Calculated properties

Within r2SCAN+rVV10, KH2SCl [Pmma, No. 51] is found to have a calculated band gap of 4.84 eV.
Rb3NiH5 [P4/mbm] was studied in HSE06, where its calculated band gap equals 3.68 eV.
C15H11Cl2NO4 [P-1, No. 2] was studied in HSE06, where its calculated band gap equals 2.82 eV.
Within HSE06, Rb2TeO3 [C2/m] is found to have a calculated band gap of 4.78 eV.
Within r2SCAN, Ni6Y2B [R-3m, No. 166] is found to have a calculated band gap of 0.00 eV.
Within r2SCAN, Au3RhSr2Ge4 [P-4m2, No. 115] is found to have a calculated band gap of 0.00 eV.
MgLa8N5 [C2/m, No. 12] was studied in HSE06, where its calculated band gap equals 0.00 eV.
Within HSE06, Nb2S3 [C2/m, No. 12] is found to have a calculated band gap of 0.00 eV.
C16H13NO7Zn [P-1, No. 2] was studied in HSE06, where its calculated band gap equals 3.60 eV.
Zn2SrK2H8 [R-3m, No. 166] was studied in HSE06, where its calculated band gap equals 4.95 eV.
Within r2SCAN, NiPd4Cu5 [P4/mmm] is found to have a calculated band gap of 0.00 eV.
RbTi2Cl6 [C2/m] was studied in HSE06, where its calculated band gap equals 0.99 eV.
AlLiK2P2 [Ibam, No. 72] was studied in HSE06, where its calculated band gap equals 2.64 eV.
MoFr2Br6 [Fm-3m, No. 225] was studied in HSE06, where its calculated band gap equals 1.28 eV.
Fe7O20P4 [P-1, No. 2] was studied in HSE06, where its calculated band gap equals 1.67 eV.
Ni4U3P4 [Immm, No. 71] was studied in r2SCAN, where its calculated band gap equals 0.00 eV.